compound; symmetry; case; theory; WF [eV]
PtPdYSi2; P4/nmm; (1 0 0) surface, outermost layer PtPdYSi2, subsurface PtPdYSi2; DFT-r2SCAN; 4.3
In2Bi; P63/mmc; (0001) surface, ending in InBi over In; r2SCAN+rVV10; 4.2
SrBe13; Fm-3c; (110) surface, ending in Be over 2 Be; DFT-r2SCAN; 4.4
LaNi4Sn; Cmmm; (010) surface, ending in Ni over 2 Ni; DFT-r2SCAN; 5.1
SnPd2Ho; Fm-3m; (1 1 1) surface, outermost layer a half-occupied layer of Ho, subsurface Pd; DFT-r2SCAN; 2.8
Au6ScY; Pmm2; (0 0 1) surface, outermost layer 2 Au, subsurface Au; DFT-r2SCAN; 4.5
CuAsO3; R-3; (10-11) surface, ending in Cu over O; DFT-r2SCAN; 5.8
Sn3BiAs4; Cmmm; (110) surface, ending in 2 As over 2 Sn; r2SCAN+rVV10; 5.4
L10 MnIr; P4/mmm; (001) surface, ending in Ir over Mn; DFT-r2SCAN; 5.2
Ni9Mg2Y; R-3m; (10-11) surface, outermost layer Ni, subsurface Mg; DFT-r2SCAN; 3.9
Au4La2GeSi3; P-4m2; (1 1 2) surface, outermost layer AuSi, subsurface La2Au2GeSi; DFT-r2SCAN; 4.0
ScZn2; P63/mmc; (0001) surface, ending in Sc over Zn; DFT-r2SCAN; 3.5